DFT results

amorphous InGaZnO4 surface with 6.9 OH groups per square nanometer, reaction O-ZnMe* + H2O → O-Zn(OH)* + CH4 (co-reactant's ligand exchange; following O-H* + ZnMe2 → O-ZnMe* + CH4; the grafted Zn is bonded to two O of the surface), simulation cell of area 1.16 nm² by r²SCAN+rVV10 (remark: one patch of a glass that a learned potential made) → E_HOMO (slab, vs. vacuum, before reaction) -6.03 eV, pre-reaction slab LUMO (vs. vacuum) -4.20 eV, transition-state shift in the cell's outward dipole with respect to the surface before the reaction step 0.69 e Å
monoclinic ZrO2, Bi on the Zr site, charge 0, spin 1/2, about C1 symmetry, nucleus: Bi with 7 O at 2.13 to 2.43 Å, part of the defect and with the most spin by hybrid DFT (HSE06) (remark: this charge is never the stable one; the isotropic part lacks core polarization) → isotropic ²⁰⁹Bi hyperfine coupling a 29547 MHz, anisotropic ²⁰⁹Bi hyperfine constant b (A∥ = a + 2b) 24.9 MHz
quartz-type GeO2, defect pair of N on the O site and Y on the Ge site, charge +1, spin 1/2, about C1 symmetry, nucleus: O with 2 Ge at 1.75 Å, 2.81 Å from the atom with the most spin by DD-PBE0 on HSE06 geometries (remark: a lower, rearranged state exists) → isotropic ¹⁷O HFCC -2.51 MHz, axial component of the ¹⁷O hyperfine tensor, (A∥ − A_iso)/2 -2.45 MHz, eQV_zz/h at the ¹⁷O nucleus -9.15 MHz, Voronoi spin population of the atom 0.012 electrons
(101) face of α-cristobalite (SiO2) bearing 4.9 single silanols (≡Si–OH) per square nanometre, reaction O-Si(OEt)3* + H2O2 → O-Si(OEt)2(OOH)* + EtOH (co-reactant's ligand exchange; following O-H* + Si(OEt)4 → O-Si(OEt)3* + EtOH; the grafted Si is bonded to one O of the surface), simulation cell of area 1.63 nm² by HSE06-D3(BJ)//r²SCAN+rVV10 with a ωB97M-V cluster correction (remark: not checked against measurements) → reactant Ead (negative for exothermic adsorption) -0.64 eV, net energy change from isolated reactants to isolated products 0.47 eV, energy of the adsorbed products relative to the separated reactants, prior to desorption -0.36 eV, energy of desorption of the volatile reaction product 0.82 eV